Simulation summary

According to r2SCAN+rVV10, atomic sulfur on hydrogen-terminated silicon (111) with one hydrogen per top-layer silicon atom (adsorbate density 0.87 nm^-2) (remark: at best metastable, as a reacted form is lower in r2SCAN+rVV10; a bond of the surface opens) has a shortest bond from adsorbate S to surface Si of 2.10 Å.